## BaIn$_2$O$_4$ (Fd-3m, #227)
PBEsol results
energy of formation: -1.93 eV per atom

## Li$_4$TiAl$_2$ (I4/mmm, #139)
r2SCAN results
energy of formation: -0.18 eV per atom

## BaS$_2$O$_7$ (C2, #5)
r2SCAN results
energy of formation: -1.92 eV per atom

## CsTaO(OH)$_4$ (Imm2, #44)
r2SCAN results
energy of formation: -1.88 eV per atom

## Ac$_5$Ge$_3$ (P6$_3$/mcm, #193)
r2SCAN results
energy of formation: -0.70 eV per atom

## Li$_3$HSe (P6$_3$/mmc, #194)
r2SCAN+rVV10 results
energy of formation: -0.99 eV per atom

## ScRh$_2$H$_3$ (Imm2, #44)
r2SCAN results
energy of formation: -0.43 eV per atom

## Na$_2$PtO$_2$ (Immm, #71)
r2SCAN results
energy of formation: -1.27 eV per atom

## Ta$_2$NbN$_5$ (C2/m, #12)
r2SCAN results
energy of formation: -1.07 eV per atom

## PbAsTe (P-3m1)
vdW-DF3-opt2 results
energy of formation: -0.08 eV per atom

## CsPt4Ge4 (I4/m)
r2SCAN results
energy of formation: -0.47 eV per atom

## Ca2H3I (P-3m1)
r2SCAN+rVV10 results
energy of formation: -0.97 eV per atom